Computed values

The band of the Si-H stretch of SiH3 bonded to Si (3 modes per cell) at the reacting site after the step SiH4(g) → SiH3* + H* (at two bonded surface atoms (bare Si and bare Si)) on otherwise H-covered Si(110) (1.3 nm² cell) was studied in r²SCAN+rVV10 (remark: the product may have lower forms), where its intensity-weighted mean harmonic frequency equals 2220 cm-1, its anharmonicity-corrected wavenumber (Morse model) equals 2143 cm-1 and its harmonic wavenumber after deuteration (H → D) equals 1598 cm-1. Within r²SCAN+rVV10, the band of the O-H stretch of weakly hydrogen-bonded OH bonded to Si (one mode per cell) at the reacting site before the step O-H* + O-Hf(NEtMe)3* → (O)2Hf(NEtMe)2* + HNEtMe (earlier: Hf(NEtMe)4 binds at O-H and loses NEtMe as HNEtMe) on OH-terminated amorphous SiO2 (4.1 OH nm⁻²) (1.5 nm² supercell) (remark: such values missed their lab check in r2SCAN+rVV10; one small patch, and a learned potential made the glass) is found to have a harmonic frequency of 3735 cm-1 and a harmonic wavenumber after deuteration (H → D) of 2719 cm-1. Within PBEsol, the band of the Si-N stretch of NH2 bonded to Si (mixed with the motion of the slab's own bonds; 2 modes per cell) at the reacting site before the step N-H* + SiMe3(NMe2) → N-SiMe2(NMe2)* + CH4 on β-Si3N4(0001) with NH2 and NH coverages of 6.0 and 6.0 nm⁻² (1.5 nm² supercell) (remark: such values missed their lab check in r2SCAN+rVV10) is found to have an intensity-weighted mean harmonic frequency of 827 cm-1.